Formula, Symmetry, System, Functional, Result, expt.
Tl2AgInCl6, P-3m1, -, DFT (PBE), calculated density 4.469 g/cm^3; average nearest-neighbor distance ⟨dNN⟩ 2.710 Å; lattice parameter a 7.290 Å; lattice constant c 6.815 Å; average of the 6 shortest interatomic distances from the Ag site 2.803 Å, -
3C-SiC, -, "(001) biaxial strain, ε = +3%", DFT (PBE), calculated density 3.038 g/cm^3; average nearest-neighbor distance ⟨dNN⟩ 1.925 Å; shortest center-to-vertex distance in the Si coordination polyhedron 1.925 Å; longest Si bond length in the first coordination shell 1.925 Å; strain perpendicular to the (001) plane -2.085 %, "unstrained SiC (3C, F-43m): density = 3.21 g/cm³"
ordered Hg₀.₅Cd₀.₅Se, P3m1, -, DFT (PBEsol), calculated density 6.847 g/cm^3; average nearest-neighbor distance ⟨dNN⟩ 2.642 Å; lattice parameter a 4.324 Å; lattice constant c 7.055 Å; average of the 4 shortest interatomic distances from the Cd site 2.637 Å, -
Sr2HfZrO6, P4/mmm, -, DFT (r2SCAN), calculated density 6.363 g/cm^3; average nearest-neighbor distance ⟨dNN⟩ 2.233 Å; lattice parameter a 4.132 Å; lattice constant c 8.267 Å; average of the 6 shortest interatomic distances from the Zr site 2.070 Å, -
WVN₂, P3̄m1, -, DFT (PBEsol), calculated density 11.86 g/cm^3; average nearest-neighbor distance ⟨dNN⟩ 2.089 Å; lattice parameter a 2.783 Å; lattice constant c 5.487 Å; average of the 6 shortest interatomic distances from the V site 2.066 Å, -
h-ScN, P6₃/mmc, -, DFT (PBE), calculated density 3.621 g/cm^3; average nearest-neighbor distance ⟨dNN⟩ 2.151 Å; lattice parameter a 3.725 Å; lattice constant c 4.500 Å; average of the 4 shortest interatomic distances from the Sc site 2.175 Å, "ScN (phase not stated): density = 4.21 g/cm³ (theoretical density, cubic)"
WCs₂Br₃I₃, R3m, -, DFT (PBEsol), calculated density 5.385 g/cm^3; average nearest-neighbor distance ⟨dNN⟩ 2.887 Å; lattice parameter a 7.796 Å; lattice constant c 18.81 Å; average of the 6 shortest interatomic distances from the W site 2.624 Å, -
Cu₂PtCo, Cmmm, -, DFT (PBE), calculated density 12.24 g/cm^3; average nearest-neighbor distance ⟨dNN⟩ 2.590 Å; lattice parameter a 5.181 Å; b-axis lattice constant 7.438 Å; lattice constant c 2.683 Å; average of the 12 shortest interatomic distances from the Pt site 2.634 Å, -
Cu₃GeO₄, Cm, -, rVV10, calculated density 5.838 g/cm^3; average nearest-neighbor distance ⟨dNN⟩ 1.951 Å; lattice parameter a 5.329 Å; b-axis lattice constant 3.856 Å; lattice constant c 9.382 Å; β (conventional cell) 105.0 degrees, -
hexagonal Gd2O3, P-3m1, -, DFT (PBEsol), calculated density 8.677 g/cm^3; average nearest-neighbor distance ⟨dNN⟩ 2.299 Å; lattice parameter a 3.705 Å; lattice constant c 5.835 Å; average of the 7 shortest interatomic distances from the Gd site 2.393 Å, "Gd2O3 (cubic, Ia-3): density = 7.41 g/cm³"
AlInPSb, R3m, -, DFT (PBEsol), calculated density 4.495 g/cm^3; average nearest-neighbor distance ⟨dNN⟩ 2.486 Å; lattice parameter a 4.262 Å; lattice constant c 20.75 Å; average Al-site bond length (first coordination sphere) 2.360 Å, -
Ga3Al3N5Sb, P3m1, -, DFT (PBE), calculated density 4.838 g/cm^3; average nearest-neighbor distance ⟨dNN⟩ 1.994 Å; lattice parameter a 3.170 Å; lattice constant c 19.01 Å; average of the 4 shortest interatomic distances from the N site 1.941 Å, -